First-principles data

We ran r²SCAN on the Cl_O defect in a-Ga-Zn-O (Ga/Zn = 1/2) (charge -1, as a chloride ion, with two electrons trapped near it, with Cl bonded to Zn at 2.29 Å, Zn at 2.60 Å, Zn at 2.80 Å) (remark: a learned potential made the glass; the ion has left its site, so it's more like an interstitial near a neutral vacancy) and found that its maximum harmonic wavenumber ν̃_max of the defect atoms, host held fixed is 278 1/cm and its Bader charge of that Cl is -0.69 e. When the removal of one surface atom as GaF(g) on GaAs(110) (initially clean) + 8.9 HF(ads) per nm² (1.35 nm² cell) is calculated with HSE06//r2SCAN+rVV10 (remark: not checked against measurements; an upper bound), the removal energy at the easiest site found, with any ligands taken from the surface is 2.81 eV. We ran LC-ωPBE-D3(BJ)/SMD//B3LYP-D4 with no outer waters on the aqueous equilibrium [Fe(H2O)6]³⁺ + C4H4NO2⁻ ⇌ [Fe(C4H5NO2)(OH)(H2O)4]²⁺ + H2O (ligand, in any protonation state: succinimidate) (remark: the same calculation in ωB97M-V/SMD missed its lab check; the method's mean absolute error on like measurements is 8.8 log units) and found that its base-10 logarithm of the binding constant K at 25 °C is 20.7. When atomic Cl adsorbed on Mo(110) precovered with 8.0 Cl per nm² (1.12 nm² cell) is calculated with RPBE//rev-vdW-DF2 (remark: the same calculation in rev-vdW-DF2 missed its lab check on clean surfaces; the layer rearranges into a higher form than its reference, and a lower one may exist), the adsorption energy (negative values indicate binding) is -2.53 eV and the adsorption energy difference from the bare surface (positive if weaker) is 1.30 eV. When the second transition state in the aqueous cleavage of the Si-Si bond of Si(SiH3)F2-SiH3 (a cluster model of silicon) by HF (2 further explicit waters, etchant at 1 mol/L, associative path; at this point: Si-Si breaks and H transfer) is calculated with B3LYP-D4/C-PCM, the Si–Si_LG distance (LG: leaving group) is 3.015 Å and the magnitude of the imaginary vibrational frequency is 113 1/cm. We ran PBEsol ΔSCF on r2SCAN+rVV10 geometries on an F atom (in C5HF6O2; bonded to C; F-C 1.35 Å; one of 3 alike) of reacted hexafluoroacetylacetone (enol) (split into C5HF6O2 (on Ga and O) and H (on O)) on bare β-Ga2O3(010) (coverage 0.73 per nm²) (remark: its lab check passed, but had no case like this; the surface is metastable, as it has a lower form; other products may be lower) and found that its F 1s XPS binding energy referred to the vacuum level of the surface before adsorption and calibrated to a single measured peak is 693.26 eV. We ran r2SCAN+rVV10 on the reaction N-H* + N-Hf(NH2)3* → (N)2Hf(NH2)2* + NH3 (condensation; following N-H* + HfCl4 → N-HfCl3* + HCl and then N-HfCl3* + NH3 → N-HfCl2(NH2)* + HCl and then N-HfCl2(NH2)* + NH3 → N-HfCl(NH2)2* + HCl and then N-HfCl(NH2)2* + NH3 → N-Hf(NH2)3* + HCl; the grafted Hf is bonded to one NH and one NH2 of the surface) on AlN(10-10), with one NH2 on each top Al and one H on each top N (0.93 nm² cell) and found that its qB(reacting H, TS) is 0.49 e and its qB(reacting Hf, TS) is 2.53 e. When one W atom on free-standing pristine monolayer 1H-WSe2 is calculated with HSE06+rVV10 on r2SCAN+rVV10 geometries (remark: the same calculation in r2SCAN+rVV10 missed its lab check; a lower state that displaces an atom of the sheet isn't counted), the E_ads at the most favorable site, referenced to the isolated atom, positive for binding is 3.17 eV. We ran r²SCAN on an In atom (neighbours O at 2.02, 2.10, 2.14 and 2.22 Å; H at 1.82 Å; nearest metal In at 3.23 Å; 1.82 Å from the defect) at interstitial H (charge -1; as H on metal; nearest metals In at 1.8 Å, In at 1.9 Å, In at 3.2 Å, In at 3.3 Å and In at 3.4 Å) in amorphous In2O3 (remark: not checked against measurements; a learned potential made the glass; usually not the lowest form at this charge; includes a lasting rearrangement of the glass; without the cell's charged background, about 0.2 eV higher per unit of positive charge; with the core hole its sign may differ) and found that its In 1s BE shift (initial state only) vs. mean In BE of the defect-free film is 0.06 eV and its initial-state chemical shift of the In 1s XPS binding energy from the same atom's defect-free value is -0.09 eV. When Rh(cyclo[C(CHCH3)CHCHCHCH])(chd) adsorbed on Rh(211) (chd: 1,3-cyclohexadiene) is calculated with optB88-vdW//rev-vdW-DF2 (remark: the same calculation in rev-vdW-DF2 missed its lab check; some starts fell apart, so it may be short-lived), the E_form (ref. Rh(s), CH4(g), H2(g)) is 9.33 eV. When interstitial manganese diffusion in hafnium(IV) oxide (HfO2) [Pca21, No. 29] (path: the lowest for long-range travel along one line, charge 0) is calculated with r²SCAN (remark: a change of spin could lower the barrier; a rival form or path lies close; the supercell may bias an open shell's anisotropy; it may have changed its form; not checked against measurements), the activation energy for migration under -2% biaxial strain in the (001) plane is 2.450 eV. When a Hf atom (bonded to 4 Cl, and to Ge of the surface) of intact adsorbed HfCl4 on clean Ge(100)-p(2×2) surface with asymmetric dimers (coverage 0.78 per nm²) is calculated with HSE06 ΔSCF on r2SCAN+rVV10 geometries (remark: its lab check passed, but had no case like this; its calibration, in a metal, may not carry over; less sure, as electrons probably drifted into a level that the hole pulls down; less sure for a transition metal in a compound), the Hf 4f7/2 XPS binding energy referred to the vacuum level of the surface before adsorption and calibrated to a single measured peak is 21.40 eV. We ran HSE on a Ga dangling bond (backed by three N) with added H near the interface of SiO2 on the polar faces of Al0.25Ga0.75N (0.5 Å into the Al0.25Ga0.75N from interface 1, the metal face, (0001), of Al0.25Ga0.75N against SiO2) (remark: one site in one model; the passivant doesn't stay bonded at the defect; the defect moves or rebonds away from this site) and found that its total spin magnetic moment (q = +2) is 0.00 μ_B. When the fcc Cu(111) / δ-Ni2Si(010) junction (listed from the bottom up, matched at 20:3 surface cells, strained by up to 2.3%, each crystal's close-packed rows turned from the last one's by 1°) is calculated with GGA-PBEsol (remark: the same calculation in r2SCAN missed its lab check; an idealized interface), the Wa for Ni2Si over Cu is 3.25 J/m². When a Zn atom (bonded to 4 O and 1 H; to 4 O without the defect; 1.85 Å from the defect) at interstitial H (charge -1; as H on metal; nearest metals In at 1.8 Å, Zn at 1.9 Å, Ga at 2.7 Å, In at 2.9 Å and In at 3.3 Å) in amorphous In-Ga-Zn oxide (In:Ga:Zn = 3:1:1) is calculated with r²SCAN (remark: not checked against measurements; a learned potential made the glass; usually not the lowest form at this charge; without the cell's charged background, about 0.2 eV higher per unit of positive charge; with the core hole its sign may differ), the Zn 1s BE shift (initial state only) vs. mean Zn BE of the defect-free film is -0.03 eV and the initial-state chemical shift of the Zn 1s XPS binding energy from the same atom's defect-free value is -0.05 eV. We ran r²SCAN on an O atom (neighbours Ga at 1.84 Å (which has 5 O), Ga at 1.86 Å (4 O), Ga at 2.06 Å (5 O); 2.51 Å from the defect) at interstitial H (charge -1; as H on metal; nearest metals Ga at 1.6 Å, Ga at 2.6 Å, Ga at 3.1 Å, Ga at 3.2 Å and Ga at 3.3 Å) in non-crystalline In-Ga oxide of metal composition In:Ga = 1:5 (remark: not checked against measurements; a learned potential made the glass; usually not the lowest form at this charge; without the cell's charged background, about 0.2 eV higher per unit of positive charge; with the core hole its sign may differ) and found that its O 1s BE shift (initial state only) vs. mean O BE of the defect-free film is -0.09 eV and its initial-state chemical shift of the O 1s XPS binding energy from the same atom's defect-free value is -0.75 eV. We ran r2SCAN+rVV10 on polar o-HfO2 with 6.25% of the cations replaced by Al and 1.56% of the O sites left vacant as compensation ((001) film at +2% biaxial strain, one quasi-random Hf30Al2O63 cell) and found that its mean Bader charge on Al atoms is 2.59 e, its mean Bader charge on Hf atoms is 2.73 e and its mean Bader charge on O atoms is -1.38 e. When MoCl5 adsorbed on a full inhibitor layer of (dimethylamino)trimethylsilane (bound by SiMe3(NMe2) + H* → SiC3H9* + C2H7N; 2.5 per nm²), less one molecule per cell, on disordered RuO2 layer on Ru(0001), with 3.8 OH per nm² (a model of ruthenium's native oxide) (1.57 nm² cell, gas at 10 Pa) is calculated with transition-state theory on optB88-vdW//r2SCAN+rVV10 (remark: not checked against measurements; its electronic state is in doubt; one patch of a glass that a learned potential made; with estimated vibrations), the log10 θ_mol,eq (fractional, non-reactive) at 400 °C is -2.2. We ran HISS on the F_O defect in a-In-Ga-Zn-O with a cation ratio of In:Ga:Zn = 2:1:1 (at an O site originally bonded to Zn at 1.97 Å, In at 2.16 Å, In at 2.18 Å, In at 2.26 Å) (remark: a learned potential made the glass; not checked against measurements; one site in one model) and found that its reaction energy for filling the oxygen vacancy with ½F2 (charge state 0 → +1, Fermi level at the CBM, negative if favorable) is -4.94 eV and its reaction energy for filling the oxygen vacancy with ½F2 (charge state +2 → +1, Fermi level at the CBM, negative if favorable) is -5.22 eV. We ran HSE06 on r2SCAN geometries on a Zn atom (neighbours O at 1.96, 2.04, 2.06, 2.11 and 2.11 Å; nearest metal In at 2.98 Å; 4.32 Å from the defect) at an O vacancy holding two H (charge +1; as two H on metals; the missing O was bonded to 2 In and 2 Zn; nearest metals Zn at 2.1 Å, In at 2.3 Å, In at 2.5 Å, In at 3.0 Å and Zn at 3.3 Å) in non-crystalline In-Zn oxide of metal composition In:Zn = 2:1 (remark: a learned potential made the glass; the structure isn't a minimum in HSE06; this form is never the stable one in HSE06) and found that its spin-up minus spin-down s-electron count in the atomic PAW sphere is 0.000 electrons, its l = 1 projected spin population in the atom's PAW augmentation sphere is 0.000 electrons and its d-projected spin population within the atomic PAW sphere is 0.001 electrons. When the oxidative addition reaction Ru(CO)4 + CH4 → RuH(CH3)(CO)4 in the gas phase is calculated with r2SCAN-D4//ωB97X-D3(BJ) (remark: the same calculation in ωB97M-V missed its lab check on activation energies), the activation enthalpy at 298 K relative to the separated reactants on the singlet surface is 53.6 kJ/mol. We ran harmonic transition-state theory on r2SCAN+rVV10//rev-vdW-DF2 on the reaction MoHCp2* → MoH(Cp)* + (Cp)* on Si-terminated hexagonal MoSi2(10-11) (remark: the same calculation in rev-vdW-DF2 missed its lab check on barriers; the surface itself rearranges; a stray imaginary mode, so a lower structure may lie near; no saddle was found on the path) and found that its log10(kf/s⁻¹) at 200 °C is 12.3, its log10(kf/s⁻¹) at 300 °C is 12.7 and its log10(kf/s⁻¹) at 400 °C is 13.1. We ran HSE on cobalt on a lattice site in c-elemental silicon (in its lowest form at each charge) and found that its formation energy change ΔE_form of the defect in charge state 0 for a -1.5% hydrostatic change in cell volume is -28 meV, its formation energy change ΔE_form of the defect in charge state 0 for a +1.5% hydrostatic change in cell volume is 20 meV, its change in defect formation energy at -2% biaxial strain in the (001) plane, most favorable orientation, charge state 0 is -307 meV, its change in defect formation energy at +2% biaxial strain in the (001) plane, most favorable orientation, charge state 0 is -82 meV, its strain-induced shift in formation energy for the lowest-energy defect orientation, uniaxial stress along [110], -1% strain, q = 0 is -62 meV and its strain-induced shift in formation energy for the lowest-energy defect orientation, uniaxial stress along [110], +1% strain, q = 0 is -32 meV. When gaseous Mo(allyl)2 (name: bis(allyl)molybdenum) is calculated with ωB97M-V without VV10//ωB97X-D3(BJ) (remark: a ground state's spin is unsure), the magnitude of the dipole moment is 0.74 D. When an O atom (bonded to 2 Hf at 2.03 to 2.34 Å and 1 Zr at 2.19 Å; 2.9 Å into the orthorhombic Hf0.5Zr0.5O2 from the interface) in a stack of (100)-oriented orthorhombic Hf0.5Zr0.5O2 on amorphous SiO2 is calculated with r2SCAN ΔSCF on HSE06 geometries (remark: atoms' shifts narrowly missed their lab check; one small model of the interface; the alloy is an ordered stand-in), the shift in oxygen 1s binding energy from the average for atoms inside the orthorhombic-phase Hf0.5Zr0.5O2 is -0.38 eV. We ran ωB97X-D3(BJ) on the activated complex in the gas-phase protolytic reaction between BBr3 and HCl that yields BBr2Cl and HBr (singlet path) and found that its length of the breaking B–Br bond is 2.16 Å, its Mayer bond index of the breaking B···Br bond is 0.83, its length of the breaking H–Cl bond is 1.56 Å, its Mayer bond index of the breaking H···Cl bond is 0.45, its interatomic distance R(B-Cl) of the incipient bond is 1.97 Å and its MBO(B···Cl) for the bond being formed is 0.86. We ran CCSD(T)//ωB97X-D3(BJ) on the appearance of Br⁺ from gaseous GeBr2I under electron impact (co-products: GeBrI + 2 e⁻) (remark: not checked against measurements) and found that its thermochemical reaction threshold ΔE(0 K) is 13.20 eV. When ring-C6 adsorbed on Al/Co-terminated CoAl(110) (ring-C6: a ring of bare carbon atoms) is calculated with rev-vdW-DF2, the shortest C-Co distance (adsorbate C, surface Co) is 1.92 Å, the shortest C-Al distance (adsorbate C, surface Al) is 2.24 Å and the maximum C–C bond distance in the adsorbate is 1.44 Å. When the gas-phase reaction As(OiPr)3 → AsH(OiPr)2 + Me2CO is calculated with ωB97M(2)//PBE0-D3(BJ) (remark: not checked against measurements), the ΔH^‡(298 K), single step is 207.1 kJ/mol. We ran r²SCAN on tantalum(III) nitride (TaN) [P-6m2, No. 187] (WC-type structure, in tension along [10-11], other stresses relaxed) and found that its true tensile stress at 12.5% strain is 38.7 GPa, its true tensile stress at 13.8% strain is 37.7 GPa and its true tensile stress at 15% strain is 36.6 GPa. We ran r2SCAN-D4/SMD//B3LYP-D4 with no outer waters on the aqueous conversion of [Ge(HO2)(OH)5]²⁻ (octahedral, singlet, ligand bound by 1 O, protonated at O) to [GeO(HO2)(OH)3]²⁻ (trigonal bipyramidal, singlet, ligand bound by 1 O, protonated at O) (balanced by liquid water; ligand, in any protonation state: peroxide) (remark: not checked against measurements) and found that its change in standard Gibbs free energy at 25 °C is 18.5 kJ/mol. When an In atom (neighbours O at 2.14, 2.17, 2.19, 2.19 and 2.20 Å; nearest metal Zn at 3.10 Å; 1.94 Å from the defect) at an O vacancy (charge +1; the missing O was bonded to 1 In, 2 Ga and 1 Zn; nearest metals Ga at 1.8 Å, In at 1.9 Å, Ga at 2.5 Å, Zn at 2.6 Å and Ga at 3.8 Å) in a-In–Ga–Zn–O with cation ratio In:Ga:Zn = 1:2:1 is calculated with HSE06 on r2SCAN geometries (remark: a learned potential made the glass; this form is never the stable one in HSE06), the spin-up minus spin-down s-electron count in the atomic PAW sphere is 0.038 electrons, the l = 1 projected spin population in the atom's PAW augmentation sphere is 0.033 electrons and the d-projected spin population within the atomic PAW sphere is 0.012 electrons.